DFT results

compound  method  non-dissociative binding energy [eV]  energy barrier for H migration [eV]  Eb (dissociated molecule) [eV]  energy released on dissociation [eV]
SiH3AsH2 on a Si–Si dimer of Si(100) at +2% strain  PySCF (PBE-D3)  0.870  0.314  2.68  1.81